Calculated properties

crystal & method & remark & Si–V pair migration energy along [1$\bar{1}$0] (W sites) [eV] & Si–V pair migration energy along [33$\bar{1}$] (W sites) [eV] & diffusion barrier of the Si interstitial or interstitialcy along [1$\bar{1}$0] [eV] \\
\hline
Si diffusion along the Σ19 (116)[1-10] symmetric tilt grain boundary in bcc W & RPBE & the same calculation in r2SCAN missed its lab check & 1.41 & 3.34 & 1.18 \\